We ran DFT (PBEsol) on Hf6CN5 in #148 and found that its density of states within about 0.4 eV of the Fermi level is 0.231 states/eV per atom.